Calculated properties

r2SCAN (VASP, relaxed) gives sample 3 of the contact of amorphous Pt0.50Si0.50 on silicon with Si replaced by P at plane 3, site 1 (4 Si neighbours) a bulk-to-site segregation energy of -0.919 eV, a ΦBn shift of -0.581 eV and a ΔV (doped − undoped) of -1.63 Å³.
PET-MAD (a learned potential, unrelaxed) predicts that B_Si at the a-Ti0.62(Si,Ge)0.38/Si0.5Ge0.5 contact (sample 1, plane 3, site 2, neighbours: 2 Ge, 2 Si) has a bulk-to-site segregation energy of 0.0456 eV.